Within r2SCAN, Al6 La3 Pd5 in Pmmn is found to have an average net Bader charge per La atom of 1.43 e, an average net Bader charge per Pd atom of -2.11 e and an average net Bader charge per Al atom of 1.04 e.